First-principles data

NbTaO5 (Pnma)
functional: r2SCAN meta-GGA
atomic volume: 13.9 Å³/atom

Ca11Pb2Ge17O48 (P1)
functional: HSE06 hybrid DFT
ΔEf: -2.11 eV atom⁻¹

gadolinium titanate pyrochlore, (1 1 1) facet
functional: r2SCAN meta-GGA
surface energy per unit area: 1.25 J/m2

Al11Cu6Ag6TlS24 (C2)
functional: r2SCANh
atomic volume: 20.0 Å³/atom

Sn2Sc3N2 (R-3m)
functional: r2SCAN meta-GGA
density: 5.78 g/cm^3
formation energy ΔEcp relative to the most competing phases: 131 meV per atom
cohesive energy Ec: 5.33 eV atom⁻¹
N(EF): 0.35 per eV per atom

Mo6FeY17O36 (P1)
functional: r2SCAN+U
remark: the magnetic order is undecided
maximum magnetic moment on an individual atom: 3.94 Bohr magnetons
volume magnetization μ0M: 0.01 T
FM stabilisation energy against the most favourable competing order: -26 meV per magnetic atom

zinc blende boron phosphide (F-43m), (1 1 0) facet
functional: r2SCAN+rVV10
surface energy per unit area: 2.32 J/m2

LiFe3Rh4 (Im-3m)
functional: r2SCAN meta-GGA
modulus of rigidity: 97 GPa
elastic modulus: 249 GPa